Calculated properties

Calculations on R3c BaB2O4(11-20) on Fm-3m SrCl2(111) with r2SCAN+rVV10 with HSE06 band edges yield a valence band offset Ev(BaB2O4) − Ev(SrCl2) of -0.40 eV and a conduction band offset Ec(BaB2O4) − Ec(SrCl2) of -0.32 eV. With r2SCAN with HSE06 band edges, we obtain for Nb3In on c-BN(110) (remark: this method failed its lab check) an electron Schottky barrier of 2.83 eV and a hole Schottky barrier of 2.95 eV.